First-principles data

CuMnVSe4 (space group Imma)
functional: r2SCAN+rVV10
density: 5.79 g/cm³
energy above competing phases: 2 meV/atom
cohesive energy: 4.07 eV/atom
states at Fermi level: 0.34 per eV per atom

AuCuS₂ (space group C2/m)
functional: r2SCANh
theoretical least direct gap: 1.61 eV
density: 6.50 g/cm³
energy above competing phases: 72 meV/atom